Computed values

orthorhombic Sr2LaNbN4 (#31), T = 600 K by r²SCAN -> 50% quantile of the κL-weighted phonon frequency distribution 47 cm-1, 90% quantile of the κL-weighted phonon frequency distribution 134 cm-1
half-Heusler GdPdBi, T = 300 K by r²SCAN+rVV10 -> 50% quantile of the κL-weighted phonon frequency distribution 55 cm-1, 90% quantile of the κL-weighted phonon frequency distribution 110 cm-1
Ba3CuPtO6 (C2/c), at 600 K by r²SCAN -> 50% quantile of the κL-weighted phonon frequency distribution 53 cm-1, 90% quantile of the κL-weighted phonon frequency distribution 163 cm-1
monoclinic Na2ZnGeO4 (#7), T = 600 K by r²SCAN -> 50% quantile of the κL-weighted phonon frequency distribution 52 cm-1, 90% quantile of the κL-weighted phonon frequency distribution 152 cm-1